Compound & Symmetry & Method & Energy of formation [eV/atom] \\
\hline
tetragonal SrPtAs & I41md & PET-MAD-S 1.6 (machine-learned potential) & -1.17 \\
WTi2SiC4 & P3m1 & RPA@r2SCAN & 0.07 \\